DFT results

r²SCAN run on La2O2(O2) (space group C2/m), self-trapped electron finished: polaron self-trapping energy = 2.68 eV, level position below the CBM = 4.15 eV, lattice distortion energy = 1.47 eV
r²SCAN run on Mg2Nb2O7 (space group C2/m), (110) surface, ending in O over O and Mg, from the bulk band edges finished: IP = 8.00 eV
r²SCAN run on (NbxV1−x)2CAs (x = 0.25) (space group P63/mmc), random alloy finished: enthalpy of mixing = 30.7 meV/atom, interaction parameter Ω = 0.328 eV per shared site, crystallographic density Dx = 6.98 g/cm³, volume expansion relative to Vegard's rule = 0.7 %
HSE run on 2H-tungsten disulfide (space group P63/mmc), V(W)-V(W) pair finished: complex binding energy (energy released on pairing) for V(W)[0] + V(W)[0] → (V(W)-V(W))[0] = 2.57 eV
HSE run on Ba2ZnF6 (space group I4/mmm), V(Ba) finished: (0/2-) transition level above the valence band = 0.75 eV, (0/2-) transition level below the conduction band = 6.58 eV
HSE run on gallium nitride, V(N)-P(N) pair finished: complex binding energy (energy released on pairing) for P(N)[0] + V(N)[3+] → (P(N)-V(N))[3+] = 0.29 eV, complex binding energy (energy released on pairing) for P(N)[0] + V(N)[+] → (P(N)-V(N))[+] = 0.30 eV, complex binding energy (energy released on pairing) for P(N)[0] + V(N)[0] → (P(N)-V(N))[0] = 0.68 eV, complex binding energy (energy released on pairing) for P(N)[0] + V(N)[-] → (P(N)-V(N))[-] = 1.03 eV
r2SCAN+U+rVV10 run on CoBrF (space group C2/m) finished: interlayer distance in the bulk crystal = 5.44 Å, minimum interatomic separation between neighbouring layers = 3.52 Å
r2SCAN+rVV10 run on sodium dipotassium citrate (space group P-1), (010)-oriented surface, terminated by K over 2 O, from the bulk band edges finished: electron affinity χ = -0.04 eV